{"formula": "CdZnTe₂ (cadmium zinc telluride)", "sg": "#156", "case": "-0.75% equibiaxial strain in (0001)", "xc": "bond-order (force field)", "lowest optical phonon frequency at Γ (imaginary shown as negative) [1/cm]": 61.91}
{"formula": "TiTaNbN₃ (titanium tantalum niobium nitride)", "sg": "#44", "xc": "PET-MAD-S 1.6 (machine-learned potential)", "lowest optical phonon frequency at Γ (imaginary shown as negative) [1/cm]": -30.91}
{"formula": "monoclinic NiP2", "sg": "C2/c", "case": "+0.8% biaxial strain in the (100) plane", "xc": "DFT-PBEsol", "lowest optical phonon frequency at Γ (imaginary shown as negative) [1/cm]": 100.5}
{"formula": "wurtzite ZnTe", "sg": "#186", "case": "-1% strain applied along the [0001] axis", "xc": "DFT-PBE", "lowest optical phonon frequency at Γ (imaginary shown as negative) [1/cm]": 43.73}
{"formula": "intermetallic Li₂AgIn", "sg": "#225", "xc": "DFT-PBEsol", "lowest optical phonon frequency at Γ (imaginary shown as negative) [1/cm]": 87.36}
{"formula": "Se1 Te1 W1", "sg": "#186", "xc": "PBE+D3(BJ)", "lowest optical phonon frequency at Γ (imaginary shown as negative) [1/cm]": 27.53}
{"formula": "CuAu-I-type Ga₂AsSb", "xc": "DFT-PBEsol", "lowest optical phonon frequency at Γ (imaginary shown as negative) [1/cm]": 57.67}
{"formula": "intermetallic TiAl₂", "sg": "#65", "case": "-3.6% equibiaxial strain in (001)", "xc": "EAM (force field)", "lowest optical phonon frequency at Γ (imaginary shown as negative) [1/cm]": 189.9}
{"formula": "Sr₂IrPdO₆ (strontium iridium palladium oxide)", "sg": "#87", "xc": "PET-OMat-S (machine-learned potential)", "lowest optical phonon frequency at Γ (imaginary shown as negative) [1/cm]": -83.79}
{"formula": "rhombohedral BaTiO₃", "case": "-2.4% equibiaxial strain in (0001)", "xc": "PET-OMat-S+D3(BJ) (machine-learned potential)", "lowest optical phonon frequency at Γ (imaginary shown as negative) [1/cm]": 166.9}
{"formula": "Ga2Al2P3Sb", "sg": "Pm", "xc": "GFN1-xTB (tight binding)", "lowest optical phonon frequency at Γ (imaginary shown as negative) [1/cm]": 48.16}
{"formula": "Ca1 H2 O2", "case": "two-dimensional crystal", "xc": "DFT (r2SCAN)", "lowest optical phonon frequency at Γ (imaginary shown as negative) [1/cm]": 249.1}
{"formula": "ReSSe", "case": "sheet", "xc": "PET-MAD-S 1.6 (machine-learned potential)", "lowest optical phonon frequency at Γ (imaginary shown as negative) [1/cm]": 184.9}
{"formula": "BaZr₃O₆ (barium zirconium oxide)", "sg": "#155", "xc": "SevenNet-l3i5 (machine-learned potential)", "remark": "doubtful: it relaxed to a cell whose proportions differ from the given one's by over 8%", "lowest optical phonon frequency at Γ (imaginary shown as negative) [1/cm]": -178.2}
{"formula": "ZrTi₃Si₄ (zirconium titanium silicide)", "sg": "#47", "xc": "PET-MAD-S 1.6 (machine-learned potential)", "lowest optical phonon frequency at Γ (imaginary shown as negative) [1/cm]": -82.34}
{"formula": "Br1 P1 Sn1", "sg": "#156", "case": "at p = 2 GPa", "xc": "r2SCAN+rVV10", "lowest optical phonon frequency at Γ (imaginary shown as negative) [1/cm]": 38.55}
{"formula": "ZrTe2", "sg": "P-3m1", "xc": "vdW-DF2", "lowest optical phonon frequency at Γ (imaginary shown as negative) [1/cm]": 70.32}
{"formula": "Ba₂OsAlS₆ (barium osmium aluminum sulfide)", "sg": "#225", "xc": "MACE-MPA-0 (machine-learned potential)", "lowest optical phonon frequency at Γ (imaginary shown as negative) [1/cm]": -133.4}
{"formula": "BaZn₂Si₂ (barium zinc silicide)", "sg": "#44", "xc": "PET-MAD-S 1.6 (machine-learned potential)", "lowest optical phonon frequency at Γ (imaginary shown as negative) [1/cm]": 71.78}
{"formula": "InGaNAs", "sg": "P3m1", "xc": "DFT (r2SCAN)", "lowest optical phonon frequency at Γ (imaginary shown as negative) [1/cm]": 50.08}
{"formula": "Ge1 Si1", "sg": "#11", "case": "(001) biaxial strain, ε_∥ = +2%, ε_⊥ = 0", "xc": "GFN1-xTB (tight binding)", "lowest optical phonon frequency at Γ (imaginary shown as negative) [1/cm]": 73.17}
{"formula": "GaS (gallium sulfide)", "sg": "#166", "case": "+1.2% equibiaxial strain in (0001)", "xc": "r2SCAN+rVV10", "lowest optical phonon frequency at Γ (imaginary shown as negative) [1/cm]": 75.51}
{"formula": "O4 Si1 Sn1", "sg": "#65", "case": "-0.5% equibiaxial strain in (010)", "xc": "rigid-ion Morse (force field)", "lowest optical phonon frequency at Γ (imaginary shown as negative) [1/cm]": -207.4}
{"formula": "Ca2MgF6", "sg": "Immm", "xc": "SevenNet-0 (machine-learned potential)", "lowest optical phonon frequency at Γ (imaginary shown as negative) [1/cm]": -75.70}
{"formula": "Li₃Os₃PdO₈ (lithium osmium palladium oxide)", "sg": "#166", "xc": "PET-OMat-S (machine-learned potential)", "lowest optical phonon frequency at Γ (imaginary shown as negative) [1/cm]": -136.8}
{"formula": "Pt₂Sb (platinum antimonide)", "sg": "#129", "xc": "SevenNet-l3i5 (machine-learned potential)", "lowest optical phonon frequency at Γ (imaginary shown as negative) [1/cm]": 20.97}
{"formula": "Ge1 Si1 Ti2", "sg": "#47", "xc": "DFT-PBE", "lowest optical phonon frequency at Γ (imaginary shown as negative) [1/cm]": 77.30}
{"formula": "PtS₂ (platinum sulfide)", "case": "two-dimensional crystal, lattice parameters set to PtSe₂ values", "xc": "DFT-PBEsol", "lowest optical phonon frequency at Γ (imaginary shown as negative) [1/cm]": 278.7}
{"formula": "CuFeV₄O₁₂ (copper iron vanadium oxide)", "sg": "#2", "xc": "CHGNet 0.3.0 (machine-learned potential)", "lowest optical phonon frequency at Γ (imaginary shown as negative) [1/cm]": -44.07}
{"formula": "intermetallic ZnAl₇", "sg": "#123", "xc": "PET-OMAD-S (machine-learned potential)", "lowest optical phonon frequency at Γ (imaginary shown as negative) [1/cm]": 112.8}
{"formula": "intermetallic PdNiCu₂Sn₄", "sg": "#164", "xc": "SevenNet-l3i5 (machine-learned potential)", "lowest optical phonon frequency at Γ (imaginary shown as negative) [1/cm]": 56.02}
{"formula": "1T-SnSe2", "sg": "P-3m1", "case": "+0.75% uniaxial strain along [11-20]", "xc": "PET-OMat-S+D3(BJ) (machine-learned potential)", "lowest optical phonon frequency at Γ (imaginary shown as negative) [1/cm]": 120.7}